Ca2VO3 (Immm), uniaxial strain ∥ [010]: -0.8%
functional: HISS
net magnetic moment: 0.00 μB/atom

YLu2ScO6 (P1)
functional: optB88-vdW
mean electron effective mass: 0.53 m_e